DFT results

Calculations on CaCu2As2 in P-3m1 with PBEsol yield a lowest optical phonon at the zone centre (negative if imaginary) of 48.14 cm⁻¹. Calculations on hexagonal-diamond germanium in P63/mmc (-1.2% biaxial strain in the (11-20) plane) with r²SCAN yield a lowest optical phonon at the zone centre (negative if imaginary) of 55.02 cm⁻¹. Calculations on HgCd4Se2Te3 in R3m with PBEsol yield a lowest optical phonon at the zone centre (negative if imaginary) of 18.40 cm⁻¹. With PBEsol0, we obtain for LiFeF6 in R-3 (+1.8% shear strain between [0001] and [11-20]) a lowest optical phonon at the zone centre (negative if imaginary) of 82.52 cm⁻¹.